Calculated properties

Task: estimate the r2SCAN+rVV10 result for AlGaN2(010) [wurtzite (10-10)] with a CsAgO(100) overlayer.
Answer: interface separation energy 0.92 J/m2, shortest film–substrate distance 1.82 Å and interfacial dipole -1.77 eV

Task: estimate the r2SCAN+rVV10 result for Ti8C5(01-12) with a NdTe(100) overlayer.
Answer: shortest film–substrate distance 2.60 Å

Q: What does r2SCAN with HSE06 band edges give for YAg on GaN(000-1) (remark: this method failed its lab check)?
A: The Schottky barrier Φn is 0.21 eV and the Schottky barrier Φp is 2.94 eV.

Task: estimate the r2SCAN+rVV10 with HSE06 band edges result for a TiAl(110) contact to SrBi2Ta2O9(100) (remark: this method failed a lab check: a barrier's change between two metals on one substrate).
Answer: Schottky barrier Φn 1.32 eV and Schottky barrier Φp 2.41 eV

Q: What does DFT (r2SCAN) give for crystalline ReZr on amorphous Al2O3 with 2 O/nm² between them (remark: a learned potential made the glass; this method failed its lab check)?
A: The effective work function of the metal on the dielectric is 3.544 eV.

Q: What does r2SCAN with HSE06 band edges give for an YH2 contact to GaAs(100) (remark: this method failed its lab check)?
A: The Schottky barrier Φn is 0.30 eV and the Schottky barrier Φp is 0.93 eV.

Task: estimate the r2SCAN with HSE06 band edges result for a Mo contact to GaN(000-1) (remark: this method failed its lab check).
Answer: Schottky barrier Φn 1.89 eV and Schottky barrier Φp 1.26 eV

Task: estimate the r2SCAN+rVV10 result for Be(0001) on Ga2O3(100) (β-gallia structure).
Answer: interface distance d_int 2.42 Å

Task: estimate the r2SCAN+rVV10 result for Ti(0001) on NiSi2(111) (fluorite structure) (remark: this method failed its lab check).
Answer: work of interfacial separation per unit area 3.89 J/m2, work of adhesion (limited to the metal's work of cohesion) 3.89 J/m2 and equilibrium contact angle 52 °

Q: What does r2SCAN+rVV10 give for Pcca BiGaO3(001) on Fm-3m LaN(100)?
A: The interface separation energy is 1.19 J/m2, the shortest film–substrate distance is 2.40 Å and the interfacial dipole is 2.44 eV.

Q: What does DFT (r2SCAN) give for a Dy contact to β-Ga2O3(001)?
A: The specific interface energy γi is -5.22 J/m2.

Q: What does r2SCAN+rVV10 give for P63/mmc WS2(0001) on P-6c2 BaTiSi3O9(0001)?
A: The interface separation energy is 0.33 J/m2, the shortest film–substrate distance is 3.01 Å and the interfacial dipole is -0.31 eV.